According to SevenNet-0 (machine-learned potential), Al4AsSb3 (Cm) (remark: without LO-TO splitting) has a highest Γ-point phonon frequency of 306 1/cm.